{"formula": "orthorhombic La3Mg2Au3Sn", "sg": "No. 38", "xc": "r2SCAN", "density of electronic states at ε_F [per eV per atom]": 0.54}
{"formula": "CaCu4Al8", "sg": "I4/mmm", "xc": "r2SCAN", "density of electronic states at ε_F [per eV per atom]": 0.20}
{"formula": "trigonal La4Ag3Au2", "sg": "No. 164", "xc": "r2SCAN", "density of electronic states at ε_F [per eV per atom]": 0.71}
{"formula": "La8Ag", "sg": "I4/mmm", "xc": "r2SCAN", "density of electronic states at ε_F [per eV per atom]": 1.37}
{"formula": "orthorhombic SrAg5Sn7", "sg": "No. 44", "xc": "r2SCAN", "density of electronic states at ε_F [per eV per atom]": 0.36}
{"formula": "tetragonal TaCrPt2", "sg": "No. 123", "xc": "r2SCAN", "density of electronic states at ε_F [per eV per atom]": 0.92}
{"formula": "Hf6TiSb2", "sg": "P-62m", "xc": "r2SCAN", "density of electronic states at ε_F [per eV per atom]": 0.34}
{"formula": "orthorhombic Ta2NiRh5", "sg": "No. 55", "xc": "r2SCAN", "density of electronic states at ε_F [per eV per atom]": 0.64}
{"formula": "Y5Pd4Ga", "sg": "P4/mmm", "xc": "r2SCAN", "density of electronic states at ε_F [per eV per atom]": 0.54}
{"formula": "hexagonal Ti6RhP2", "sg": "No. 189", "xc": "r2SCAN", "density of electronic states at ε_F [per eV per atom]": 0.89}
{"formula": "tetragonal Ti2CrNi", "sg": "No. 123", "xc": "r2SCAN", "density of electronic states at ε_F [per eV per atom]": 0.85}
{"formula": "monoclinic AgZnGa", "sg": "No. 12", "xc": "r2SCAN", "density of electronic states at ε_F [per eV per atom]": 0.29}
{"formula": "tetragonal TaSe4", "sg": "No. 124", "xc": "r2SCAN", "density of electronic states at ε_F [per eV per atom]": 0.24}
{"formula": "trigonal Zr2Cu3AuAl2", "sg": "No. 156", "xc": "r2SCAN", "density of electronic states at ε_F [per eV per atom]": 0.38}
{"formula": "Co2PtTe6", "sg": "P-31m", "xc": "r²SCAN+rVV10", "density of electronic states at ε_F [per eV per atom]": 0.41}
{"formula": "rock salt SnP", "xc": "r2SCAN", "density of electronic states at ε_F [per eV per atom]": 0.30}
{"formula": "monoclinic Ba4LaPt3O12", "sg": "No. 12", "xc": "r2SCAN", "density of electronic states at ε_F [per eV per atom]": 0.41}
{"formula": "monoclinic EuHAsO4", "sg": "No. 13", "xc": "r2SCAN", "density of electronic states at ε_F [per eV per atom]": 0.13}
{"formula": "monoclinic NiPt2Te6", "sg": "No. 12", "xc": "r²SCAN+rVV10", "density of electronic states at ε_F [per eV per atom]": 0.32}
{"formula": "hexagonal CrCoP", "sg": "No. 189", "xc": "r2SCAN", "density of electronic states at ε_F [per eV per atom]": 0.68}
{"formula": "monoclinic Ag5Al2", "sg": "No. 12", "xc": "r2SCAN", "density of electronic states at ε_F [per eV per atom]": 0.26}
{"formula": "tetragonal NbRu4Sn3", "sg": "No. 139", "xc": "r2SCAN", "density of electronic states at ε_F [per eV per atom]": 0.32}
{"formula": "monoclinic PtCu2Au8", "sg": "No. 12", "xc": "r2SCAN", "density of electronic states at ε_F [per eV per atom]": 0.30}
{"formula": "orthorhombic CaBiMgO4", "sg": "No. 74", "xc": "r2SCAN", "density of electronic states at ε_F [per eV per atom]": 0.23}
{"formula": "Mg3Zn11", "sg": "Immm", "xc": "r2SCAN", "density of electronic states at ε_F [per eV per atom]": 0.26}
{"formula": "RhIrO4", "sg": "I41md", "xc": "r2SCAN", "density of electronic states at ε_F [per eV per atom]": 0.54}
{"formula": "trigonal SrCoIrO6", "sg": "No. 149", "xc": "r²SCAN+U", "density of electronic states at ε_F [per eV per atom]": 0.25}
{"formula": "cubic Zr6Cu7Zn16", "sg": "No. 225", "xc": "r2SCAN", "density of electronic states at ε_F [per eV per atom]": 0.43}
{"formula": "monoclinic Ag3SnSe2S2", "sg": "No. 5", "xc": "r²SCAN+rVV10", "density of electronic states at ε_F [per eV per atom]": 0.70}
{"formula": "trigonal Bi4CuTe7", "sg": "No. 164", "xc": "r²SCAN+rVV10", "density of electronic states at ε_F [per eV per atom]": 0.57}
{"formula": "tetragonal Sc5InGa2", "sg": "No. 140", "xc": "r2SCAN", "density of electronic states at ε_F [per eV per atom]": 0.56}
{"formula": "monoclinic La4SiPBr2", "sg": "No. 10", "xc": "r²SCAN+rVV10", "density of electronic states at ε_F [per eV per atom]": 0.48}